Simulation summary

1. CdCa4Te5 (I4/mmm): r2SCAN meta-GGA lowest q = 0 optical phonon frequency ν_opt (minus sign if imaginary) -35.56 cm-1
2. Al5P2As3 (I-4m2), +2% biaxial strain in the (110) plane, other dimensions held: DFT (PBEsol) lowest q = 0 optical phonon frequency ν_opt (minus sign if imaginary) 75.50 cm-1, mean high-frequency relative permittivity 9.195, orientationally averaged refractive index in the long-wavelength limit 3.032